DFT results

Q: What does r2SCAN+rVV10 give for the thallium gold chloride Tl2AuCl4 [P4/mmm, tetragonal]?
A: The valence-band separation Ev1 − Ev2 within the VBM spin channel is 0.30 eV.

Q: What does HSE06 give for the zinc vanadium oxide Zn2V2O7 [P-1, triclinic]?
A: The computed band gap is 3.7 eV.

Task: estimate the r2SCAN result for the lanthanum silver silicide LaAgSi2 [P21/m, monoclinic].
Answer: absorption cross section per unit volume of a small sphere in water from 400 to 700 nm 14 μm²/μm³ and absorption cross section per unit volume of a small sphere in water from 700 to 1350 nm 4.5 μm²/μm³

Q: What does r2SCAN give for MgHfZn2 [P4/mmm]?
A: The formation enthalpy is -0.2 eV atom⁻¹.